Computed values

Crystal  Symmetry  Theory  Second-order elastic constant C<sub>44</sub> [GPa]  ν<sub>H</sub>  Longitudinal wave velocity of the polycrystalline aggregate [km/s]  Polycrystalline transverse sound velocity [km/s]  Elastic-constant Debye temperature T<sub>D</sub> [K]
WIr2Ni  I4/mmm  SevenNet-0 (machine-learned potential)  125.8  0.380  4.554  2.005  279.7